First-principles data

We ran r²SCAN on intermetallic Ti₂Co₃Sn (No. 164) and found that its bulk elastic modulus is 168 GPa.
When La₃Mg₂Pd₂Si₄ (lanthanum magnesium palladium silicide) (No. 71) is calculated with r²SCAN, the R at λ = 450 nm is 49 %, the R at λ = 550 nm is 50 %, the R at λ = 633 nm is 49 % and the R at λ = 650 nm is 48 %.
When Li₃Tb₂YSe₆ (lithium terbium yttrium selenide) (No. 12) is calculated with r²SCAN, the hole effective mass perpendicular to the ab plane is 0.35 mₑ, the effective mass of holes in the a direction is 1.9 mₑ and the effective mass of holes in the b direction is 1.9 mₑ.
We ran r²SCAN on FeCuSb (iron copper antimonide) (No. 129) and found that its G is 46.0 GPa, its modulus of elasticity is 121 GPa, its Poisson's ratio (μ) is 0.31, its ρ is 8.37 g cm⁻³, its incompressibility K is 106 GPa and its universal anisotropy index A^U is 0.47.
When intermetallic Y₂Co₂In (No. 65) is calculated with r²SCAN, the single-crystal elastic constant C44 is 44.9 GPa, the single-crystal elastic constant C55 is 50.7 GPa and the single-crystal elastic constant C66 is 52.1 GPa.
We ran r²SCAN on ordered Ba₀.₂Sr₀.₈Te (No. 139) and found that its r2SCAN Eg w/o SOC is 2.01 eV.
When Y₆P₃TeSe₂ (No. 12) is calculated with r²SCAN, the real dielectric function ε1(633 nm) is 3.0 and the ε2 at 633 nm is 2.6.
When KYbSiS4 (P21) is calculated with r²SCAN, the valence-band separation Ev1 − Ev2 within the VBM spin channel is 0.04 eV.
We ran r²SCAN on intermetallic La₇CoAu₂ (No. 15) and found that its resistivity × MFP, worst axis is 41.4 ×10⁻¹⁶ Ω m².
When intermetallic EuPdGa₃ (No. 63) is calculated with r²SCAN, the ħω_p is 3.11 eV, the root mean square (RMS) electron velocity on the Fermi surface is 4.28 ×10⁵ m/s, the resistivity–mean free path product (ρλ) is 23.2 ×10⁻¹⁶ Ω m², the ħω_p,min is 2.95 eV, the ωp,max is 3.28 eV and the resistivity × MFP along the best axis is 22.3 ×10⁻¹⁶ Ω m².
We ran r²SCAN+rVV10 on FrLiMgS2 (I-4m2) and found that its effective hole mass parallel to the ab plane is 2.9 mₑ and its hole effective mass along [001] is 3.0 mₑ.
We ran r²SCAN shifted to the HSE06 gap on CaSnN2 (I-42d) and found that its real part of the refractive index at 589 nm with the electric field perpendicular to c is 2.48 and its index of refraction along c at a wavelength of 589 nm is 2.52.